At the r²SCAN level, CuRhS2 (copper rhodium sulfide) (P2_1/m) shows a r2SCAN gap without the coupling of 0.85 eV.
At the r²SCAN level, C8H6ClNO3 (P4_3) shows a r2SCAN gap without the coupling of 4.05 eV.
At the r²SCAN level, K3PbRh3O8 (potassium lead rhodium oxide) (R-3m) shows a r2SCAN gap without the coupling of 1.51 eV.
According to r²SCAN, C2HCsN8 (Pc) has a r2SCAN gap without the coupling of 4.18 eV.